compound, space group, case, method, remark, surface formation energy [J/m²], expt.
Cs2NiO2, "I4/mmm, No. 139", "(110) facet, 12.3 Å thick", PET-OMat-S (machine-learned potential), -, 0.13, -
ordered W0.8Mo0.2, "C2/m, No. 12", "(100) facet, 12.9 Å thick", LDA, doubtful: it includes the strain energy of another functional's geometry, 4.13, -
orthorhombic NiSi, "Pnma, No. 62", "(100) facet, 10.4 Å thick", PBE, -, 2.09, -
SiC, "P-6m2, No. 187", "(11-20) facet, 7.7 Å thick", PET-OMat-S (machine-learned potential), -, 2.08, SiC (phase not stated): mean surface energy = 2.8 J/m² (ceramic)
TiSi2-type TiGe2, -, "(010) facet, 4.3 Å thick", PET-OMat-S (machine-learned potential), -, 1.36, -
half-Heusler ScNiSb, F-43m, "(110) surface, 19.2 Å film", PBEsol, -, 1.60, -
HfSnO4, Pnc2, "(010) surface, 7.3 Å film", SevenNet-l3i5 (machine-learned potential), -, 1.69, -
ordered Mg0.5Cd0.25Zn0.25O, "Cm, No. 8", "(010) facet, 8.4 Å thick", WC, doubtful: it includes the strain energy of another functional's geometry, 1.24, -